Computed values

| Compound | Symmetry | System | Theory | Remark | Result |
|---|---|---|---|---|---|
| AlN | - | complex of a boron-on-aluminum substitution and a gallium-on-aluminum substitution, charge +1, spin 1/2, about C1 symmetry, nucleus: Al with 4 N at 1.87 to 1.90 Å, 1.9 Å from the atom with the most spin | DD-PBE0 on HSE06 geometries | - | ²⁷Al CQ 5.60 MHz; net spin within the atom's Voronoi cell 0.002 electrons |
| α-Al2O3 | - | complex of a hafnium-on-aluminum substitution and an yttrium-on-aluminum substitution, charge 0, spin 1/2, about C3 symmetry, nucleus: Al with 6 O at 1.84 to 2.01 Å, 3.53 Å from the atom with the most spin, mean of 3 alike | DFT-HSE06 | - | ²⁷Al CQ -3.96 MHz; η 0.66; net spin within the atom's Voronoi cell 0.001 electrons |
| α-quartz GeO2 | P3121 | Al on Ge's site next to F on O's site, charge +1, spin 1/2, about C1 symmetry, nucleus: Al with 3 O at 1.68 to 1.82 Å and 1 F at 1.77 Å, part of the defect, 1.82 Å from the atom with the most spin | DFT-HSE06 | HSE06, which gave the structure, may spread the hole too far | ²⁷Al CQ -18.7 MHz; η 0.40; net spin within the atom's Voronoi cell -0.013 electrons; s contribution to the site's PAW-sphere spin magnetisation -0.004 electrons; spin-up minus spin-down p occupation in the atom's PAW sphere -0.008 electrons; Nd↑ − Nd↓ in the atom's PAW sphere -0.003 electrons |